First-principles data

According to rev-vdW-DF2, the reaction NH3* → NH2* + H* on Ru(10-15) precovered with 2.4 Me-amd per nm² (1.69 nm² cell, Me-amd: N,N'-dimethylacetamidinate) (remark: this method missed its lab check on clean surfaces' barriers; any barrier to entering the layer is left out) has a TS energy vs. gas-phase reactant of 0.19 eV.
At the rev-vdW-DF2 level, the surface reaction Ir(CH2CHCH2)3(ads) → Ir(CH2CHCH2)2(ads) + CH2CHCH2(ads) on Ir(111) at an initial CH2CHCH2 coverage of 1.9 nm⁻² (1.61 nm² of surface per periodic cell) (remark: this method missed its lab check on clean surfaces' barriers; any barrier to entering the layer is left out) shows a TS energy vs. gas-phase reactant of -0.45 eV.
According to optB88-vdW//rev-vdW-DF2, the reaction Rh(cod)(Cp)* → Rh(cyclo[CH2CH2CHCHCH2CHCHCH])(Cp)* + H* on Rh(111) precovered with 7.6 CO per nm² (1.57 nm² cell, cod: 1,5-cyclooctadiene) (remark: the same calculation in rev-vdW-DF2 missed its lab check on clean surfaces' barriers; the barrier may be too high, as the path starts above the reactants' lowest state; any barrier to entering the layer is left out) has a TS energy vs. gas-phase reactant of -1.55 eV.
At the RPBE//rev-vdW-DF2 level, the reaction Cu(hfac)(cod)* → Cu(hfac)* + cod* on Al-terminated θ-CuAl2(001) precovered with 15.9 Al per nm² (1.83 nm² cell, cod: 1,5-cyclooctadiene, hfac: hexafluoroacetylacetonate) (remark: the saddle has no imaginary mode on a rigid slab; the surface itself rearranges) shows a TS energy vs. gas-phase reactant of -0.25 eV.
According to RPBE//rev-vdW-DF2, the decomposition of IrCl(CO)3* to IrCl(CO)2* + CO* on C2H5-covered Al/Ir-terminated IrAl(110) at 3.9 C2H5/nm² (1.02 nm² of surface per periodic cell) (remark: any barrier to entering the layer is left out) has a TS energy vs. gas-phase reactant of 0.12 eV.
According to r2SCAN+rVV10//rev-vdW-DF2, N2H4* dissociation to 2 NH2* on Mo(321) pre-covered with 6.3 Br atoms/nm² (1.11 nm² of surface per periodic cell) (remark: the same calculation in rev-vdW-DF2 missed its lab check on clean surfaces' barriers; any barrier to entering the layer is left out) has a TS energy vs. gas-phase reactant of -1.09 eV.
At the optB88-vdW//rev-vdW-DF2 level, the reaction Ti(N(CH3)2)3(Cp)* → Ti(N(CH3)2)3* + (Cp)* on Si-terminated C54-TiSi2(111) precovered with 7.7 CH3 per nm² (1.82 nm² of surface per periodic cell) (remark: the same calculation in rev-vdW-DF2 missed its lab check on clean surfaces' barriers; the surface itself rearranges; only an estimate, as no saddle converged) shows a TS energy vs. gas-phase reactant of 1.22 eV.
At the RPBE//rev-vdW-DF2 level, the dissociation of adsorbed CH3F into adsorbed CH3 and F on the Al/Ru-terminated RuAl(110) surface (remark: the saddle is mainly another motion than the bond's breaking; further bonds break past the saddle) shows a TS energy vs. gas-phase reactant of 0.77 eV.
At the optB88-vdW//rev-vdW-DF2 level, the reaction Si2H6* → 2 SiH3* on Ni/Si-terminated NiSi(111) precovered with 1.3 iPr-amd per nm² (1.54 nm² cell, iPr-amd: N,N'-diisopropylacetamidinate) (remark: the same calculation in rev-vdW-DF2 missed its lab check on clean surfaces' barriers; any barrier to entering the layer is left out) shows a TS energy vs. gas-phase reactant of 0.28 eV.
At the optB88-vdW//rev-vdW-DF2 level, the formation of NiCl* and Cl* from NiCl2* on the Al/Ni-terminated NiAl(110) slab with CH3 preadsorbed at a surface density of 7.5 nm⁻² (0.94 nm² of surface per periodic cell) (remark: the same calculation in rev-vdW-DF2 missed its lab check on clean surfaces' barriers; the layer has a lower arrangement that the search missed; the saddle has no imaginary mode on a rigid slab; the layer rearranges into a higher form than its reference, and a lower one may exist; the barrier may be too low, as DFT didn't follow the whole path) shows a TS energy vs. gas-phase reactant of -1.83 eV and a transition-state destabilization relative to the clean surface, both energies referenced to the gas (positive = less stable) of 1.03 eV.
According to optB88-vdW//rev-vdW-DF2, SiH2I2* dissociation to SiH2I* + I* on the Ru/Si termination of CsCl-type RuSi(110), F-precovered at 12.3 nm⁻² (0.97 nm² of surface per periodic cell) (remark: the same calculation in rev-vdW-DF2 missed its lab check on clean surfaces' barriers; the layer has a lower arrangement that the search missed; the surface itself rearranges; counts from the reactant's rearranged layer; the top may be too high, as its layer is in a higher form than the reactant's; may include a further rebuilding of the surface; only an estimate, as no saddle converged; further bonds break past the saddle) has a TS energy vs. gas-phase reactant of 0.78 eV.
According to optB88-vdW//rev-vdW-DF2, the reaction NbCl5* → NbCl4* + Cl* on Si-terminated NbSi2(10-12) precovered with 3.3 N(CH3)2 per nm² (1.53 nm² cell) (remark: the same calculation in rev-vdW-DF2 missed its lab check on clean surfaces' barriers; the saddle has no imaginary mode on a rigid slab; the surface itself rearranges; the layer rearranges into a higher form than its reference, and a lower one may exist; the search may have missed a lower arrangement of the layer) has a TS energy vs. gas-phase reactant of -1.39 eV and a transition-state destabilization relative to the clean surface, both energies referenced to the gas (positive = less stable) of 0.80 eV.
At the rev-vdW-DF2 level, SiH3CH3(ads) → CH3(ads) + SiH3(ads) on Si-terminated MoSi2(112) (tetragonal phase) precovered with 19.4×10¹⁴ Mo atoms/cm² (1.24 nm² of surface per periodic cell) (remark: this method missed its lab check on clean surfaces' barriers) shows a TS energy vs. gas-phase reactant of -1.70 eV.
At the optB88-vdW//rev-vdW-DF2 level, the reaction SiH3N(CH3)2* → N(CH3)2* + SiH3* on Si-terminated MnP-type RhSi(011) (axes b < a < c) precovered with 3.8 CH2CHCH2 per nm² (1.58 nm² cell) (remark: the same calculation in rev-vdW-DF2 missed its lab check on clean surfaces' barriers; the layer has a lower arrangement that the search missed; the layer rearranges into a higher form than its reference, and a lower one may exist; any barrier to entering the layer is left out; only an estimate, as no saddle converged) shows a TS energy vs. gas-phase reactant of -0.58 eV.
At the RPBE//rev-vdW-DF2 level, the reaction SiH3CH3* → CH3* + SiH3* on Si-terminated PtSi(011) (axes b < a < c) precovered with 5.1 F per nm² (1.58 nm² of surface per periodic cell) shows a TS energy vs. gas-phase reactant of 2.78 eV.
According to rev-vdW-DF2, Si3H8* → SiH3SiHSiH3* + H* on F-precovered, Si-terminated tetragonal WSi2(112) (14.5 F/nm²) (1.24 nm² of surface per periodic cell) (remark: this method missed its lab check on clean surfaces' barriers; the layer has a lower arrangement that the search missed; the surface itself rearranges; counts from the reactant's rearranged layer; the top may be too high, as its layer is in a higher form than the reactant's; may include a further rebuilding of the surface) has a TS energy vs. gas-phase reactant of 0.33 eV and a transition-state destabilization relative to the clean surface, both energies referenced to the gas (positive = less stable) of 0.56 eV.